Computed values

Compound  Space group  Case  Functional  Theoretical VBM–CBM gap [eV]
orthorhombic SrAuZn  Imma, orthorhombic  keeping the SrRhZn lattice  HSE06  0.00